First-principles data

compound  symmetry  case  functional  result
monoclinic Li2US3  C2/m  -  r²SCAN  bulk modulus B 42 GPa
orthorhombic Au2GeO3  Cmc2_1  -  r²SCAN  bulk modulus B 40 GPa
tetragonal KNa2VO4  I-42m  -  HSE06  HSE06 maximum zone-center phonon frequency without the non-analytical term correction 859 cm-1; band strength A of the most intense infrared absorption with the HSE06 hybrid functional 2024 km/mol per formula unit; total IR intensity per unit volume (HSE06) 31.09 km/mol per Å³; fraction of the total IR intensity in the strongest line (HSE06) 53 %; frequency ω of the mode with the highest IR intensity at the HSE06 level 808 cm-1
ZnMoN2  P63/mmc  carriers: electrons  HSE06  HSE06 conduction-band effective mass in the light-mass direction 0.43 m_e; effective mass m* of electrons along the axis of largest mass from the HSE06 hybrid functional 0.61 m_e; assured electron DOS mass mde calculated with the HSE06 hybrid functional 1.74 m_e; electron Fermi-surface complexity factor calculated with the HSE06 hybrid functional 5.9; assured electron Fermi-surface complexity factor Nv*K* at the HSE06 level 5.9; minimum vertical separation between the two lowest conduction bands near the CBM (HSE06) 1.04 eV
rhombohedral GaAl3O6  R3  -  r²SCAN+U, of the electrons alone, at long wavelengths  n_max − n_min 0.015; refractive index n 1.811
rock-salt TiN  Fm-3m  -  r²SCAN, with independent particles  film extinction coefficient at 365 nm 0.98; refractive index n of the film at 365 nm 2.24
Y3Pd5  Cmcm  -  r²SCAN  calculated density 8.43 g cm⁻³; energy above the lowest-energy combination of other phases -12 meV atom⁻¹; energy of cohesion 5.04 eV atom⁻¹; DOS at the Fermi level 0.35 per eV per atom
(102)-oriented chalcopyrite MgSnSb2 surface  -  -  r²SCAN+rVV10  specific surface energy 0.62 J/m^2